Computed values

Compound & Symmetry & System & Theory & Remark & Result \\
\hline
bixbyite In₂O₃ & No. 206 & Sn-C pair (Sn_In–C_O) & DFT-r2SCAN & at or just beyond a band edge in HSE06 & trap level Et − Ev (-1/0) 2.06 eV \\
Sr2GeO4 & P21/c & interstitial O & r2SCAN with HSE06 band edges & - & trap level Et − Ev (+1/+2) 0.84 eV; trap depth Ec − Et (+1/+2) 4.68 eV; trap level Et − Ev (0/+1) 1.16 eV; trap depth Ec − Et (0/+1) 4.36 eV; trap level Et − Ev (-1/0) 2.58 eV; trap depth Ec − Et (-1/0) 2.94 eV \\
C₁₆H₁₂N₂O₈ & No. 2 & H vacancy, 2i Wyckoff site with reduced coordinates (0.24, 0.62, 0.99) & DFT-HSE06 & - & trap level Et − Ev (0/+1) 2.33 eV; trap depth Ec − Et (0/+1) 0.91 eV \\
chalcostibite CuSbS₂ & No. 62 & Cu-on-Sb antisite & r2SCAN+rVV10 with HSE06 band edges & further charges may be stable & trap level Et − Ev (-2/-1) 0.20 eV; trap depth Ec − Et (-2/-1) 1.42 eV; trap level Et − Ev (-4/-2) 1.23 eV; trap depth Ec − Et (-4/-2) 0.39 eV \\